Simulation summary

Formula & Space group & Case & Theory & Result & observed \\
\hline
ZrMnPbO$_5$ & No. 137 & - & r²SCAN+U+rVV10 & calculated E$_g$^dir 1.56 eV & - \\
AuPd$_2$Ni$_2$ & No. 164 & - & DFT (r2SCAN) & ΔE$_f$ 0.08 eV per atom & - \\
Co$_3$CuO$_4$ & No. 12 & - & r²SCAN+U & mass per unit volume 5.45 g cm⁻³; energy above the convex hull of competing phases 108 meV atom⁻¹ & - \\
chromium vanadate & No. 9 & - & r²SCANh & site magnetic moment (max.) 2.36 μB; μ_0M_s 0.58 T; magnetic energy difference ΔE = E$_{other}$ − E$_{FM}$ (lowest-energy other order) 2 meV per magnetic atom & CrVO4 (Cmcm): ordered moment 2.1 μB (for Cr, 4.2 K) \\
Pt$_2$Mn & No. 139 & - & DFT (r2SCAN) & mass per unit volume 16.62 g cm⁻³; energy above the convex hull of competing phases 52 meV atom⁻¹; atomisation energy per atom 5.41 eV per atom; DOS(E$_F$) 0.64 per eV per atom & - \\
Co$_5$Cu$_4$Se$_8$ & No. 123 & - & DFT (r2SCAN) & mass per unit volume 6.47 g cm⁻³; energy above the convex hull of competing phases 99 meV atom⁻¹; atomisation energy per atom 3.69 eV per atom; DOS(E$_F$) 0.62 per eV per atom & - \\
V3Si & Fm-3m & - & DFT (r2SCAN) & magnetization M 0.00 μB per atom & - \\
PbMgCd$_4$O$_8$H$_6$F$_4$ & No. 6 & - & hybrid DFT (HSE06) & calculated bandgap energy 2.10 eV & - \\
CuMnC$_2$O$_6$ & No. 14 & - & spin-polarised G0W0 from HSE06 & height of the lowest empty d state above the conduction band bottom from one-shot GW on top of HSE06 0.00 eV & - \\
GaAuSiO$_5$ & No. 11 & - & DFT (r2SCAN) & magnetization M 0.00 μB per atom & - \\
V$_3$ZnLi$_6$O$_3$H$_6$F$_{23}$ & No. 143 & - & G0W0 from r²SCAN & lowest direct r2SCAN+G0W0 bandgap 7.29 eV; G₀W₀/r²SCAN gap difference E$_g$(direct) − E$_g$(fundamental) 0.00 eV & - \\
Si2O3NH & R3m & - & a learned potential, on a structure that the potential relaxed and DFT didn't & V$_{MLIP}$ (MLIP-relaxed geometry, not DFT-relaxed) 15.33 A^3/atom; energy of formation ΔE$_f$ from a machine-learned interatomic potential at the geometry optimized with that potential rather than DFT -2.295 eV per atom; ML-potential decomposition energy (negative if stable, structure relaxed by the potential and not by DFT) 26 meV atom⁻¹ & - \\
Si$_2$CO$_2$ & No. 160 & - & r²SCAN+rVV10 & mass per unit volume 3.42 g cm⁻³; energy above the convex hull of competing phases 421 meV atom⁻¹; atomisation energy per atom 6.15 eV per atom & - \\
PdK$_2$H$_4$ & No. 139 & - & DFT (r2SCAN) & incompressibility 16 GPa & - \\
NiFeTi$_2$ & No. 225 & - & DFT (r2SCAN) & mass per unit volume 6.54 g cm⁻³; energy above the convex hull of competing phases 49 meV atom⁻¹; atomisation energy per atom 4.94 eV per atom; DOS(E$_F$) 1.13 per eV per atom & - \\
MnCo$_2$O$_3$ & No. 44 & start: HSE06 & DFT (HSE06) & HSE06 starting-point band gap for G0W0 1.77 eV & - \\